When Si-site Zn near the a-SiO₂/a-InGaZnO₄ interface (0.5 Å into the amorphous SiO2 from interface 2, at a site bonded to 4 O) is calculated with HISS (remark: one site in one model; includes a wider rearrangement of the stack; involves a charge at which the stack's own anions bond to each other; not converged with the cell's size; the same calculation in HSE06 missed its lab check), the transition level above valence band of amorphous InGaZnO4 (0/-1) is 1.45 eV.